First-principles data

LDA run on TiO2 (anatase, 8 f.u.) with Y on 2 of the Ti sites and F on 2 of the O sites, lowest-energy arrangement identified, zero stress, space group P-1, ideal anatase cell setting with a ≤ b (remark: not checked against measurements; the anatase cell is partly reconstructed) finished: lattice parameter a = 3.608 Å, b-axis length = 3.719 Å, cell parameter along the c axis = 10.693 Å, Vf.u. = 35.37 Å³, largest departure of a unit-cell angle from 90° = 9.6 degrees
vdW-DF2 run on TiN(111) with a full layer of F in place of the next N layer, with adsorbed SiCl4, not dissociated, surface concentration 1.08E14 cm-2 (remark: not checked against measurements; an idealized termination) finished: electronic adsorption energy ΔE_ads, exothermic negative = -0.38 eV
r²SCAN run on non-crystalline InGaZnO4, O atom (bonded to 2 In, 1 Ga and 1 Zn at 1.93 to 2.27 Å) (the higher in coupling of 2 such), defect-free quenched configuration #6 (remark: such values missed their lab check; a learned potential made the glass) finished: oxygen-17 quadrupolar coupling C_Q = 1.91 MHz, EFG asymmetry parameter η = 0.40
r²SCAN run on amorphous In2O3, H atom (of a hydroxyl; nearest O at 0.983 and 1.99 Å; its O has In at 2.10 Å (which has 4 O), In at 2.13 Å (5 O)) at interstitial H (charge +1; as a hydroxyl; nearest metals In at 2.7 Å, In at 2.8 Å, In at 3.1 Å, In at 3.2 Å and In at 3.2 Å) (remark: such values missed their lab check, which had only other elements; a learned potential made the glass; includes a lasting rearrangement of the glass) finished: ²H NMR quadrupolar coupling parameter C_Q = 0.241 MHz, EFG asymmetry parameter η = 0.08
r²SCAN run on amorphous In-Ga-Zn oxide (In:Ga:Zn = 2:1:1), Ga atom (bonded to 5 O at 1.86 to 2.33 Å), defect-free, quenched sample 6 (remark: such values missed their lab check; a learned potential made the glass) finished: gallium-71 quadrupolar coupling C_Q = 23.8 MHz, EFG asymmetry parameter η = 0.32
ωB97M-V//ωB97X-D3(BJ) run on the reactant complex of the gas-phase reaction WCl5 + cyclo[NHSiH2NHSiH2] → W(cyclo[NSiH2NHSiH2])Cl4 + HCl, doublet; second reactant: a molecular model of a silazane ring of two Si; surface modeled: silicon nitride (remark: not checked against measurements; a structure keeps a stray imaginary mode; strong spin-orbit coupling is left out) finished: relative enthalpy at 298 K (vs. separated reactants) = -106.4 kJ/mol
rev-vdW-DF2 run on atomic H adsorbed on Ir(111) precovered with 3.9 I per nm², 1.03 nm² cell finished: net charge of the adsorbed species by Bader analysis = -0.08 e, adsorption-induced work function shift Δφ = 0.07 eV, highest harmonic vibrational frequency of the adsorbate = 2104 cm^-1
B3LYP-D4/C-PCM run on the first transition state in the aqueous cleavage of the Si-Cl bond of Si(OSiH3)(OH)2-Cl (a cluster model of SiO2 with leftover Cl) by water (helped by HF), 3 further explicit waters, etchant at 1 mol/L, associative path; at this point: Si-O forms and H transfer finished: distance between the central Si and the leaving Cl = 2.159 Å, unsigned wavenumber of the imaginary mode = 152 cm^-1, bond-forming Si–O distance = 2.352 Å, angle between the forming bond and the leaving-group bond = 177 degrees